Formula	Space group	Case	Theory	Result
BaLaRuIn2	P4/mmm	99Ru Mössbauer spectrum	DFT (r2SCAN)	Ru Mössbauer isomer shift with respect to ruthenium metal -0.41 mm/s; Ru quadrupole interaction eQV_zz 0.93 mm/s; Ru-site V$_{zz}$ 12.0 ×10²¹ V/m²; (V$_{xx}$ − V$_{yy}$)/V$_{zz}$ at the Ru site 0.00
In$_{2}$Ba$_{3}$O$_{4}$S$_{2}$	I4/mmm, no. 139	-	r2SCAN shifted to the HSE06 gap	calculated onset energy in excess of the band gap E$_{g}$ 0.10 eV; direct absorption edge (α = 10 μm⁻¹) 3.96 eV; direct contribution to the absorption coefficient at 589 nm 3.2 per μm; ideal solar cell efficiency for a 0.5 μm thick absorber with direct absorption only 26.5 %